First-principles data

With r2SCAN on HSE06 geometries, we obtain for Sn on In's site next to interstitial O in bixbyite In2O3 [Ia-3] (charge 0, spin 1/2, on the In site with 6 O at a mean 2.19 Å, about C1 symmetry, nucleus: In with 6 O at 2.11 to 2.22 Å, 2.11 Å from the atom with the most spin) (remark: this charge is never the stable one) a NQCC of ¹¹⁵In of 184 MHz and a Voronoi atomic spin population ρ of -0.005 electrons.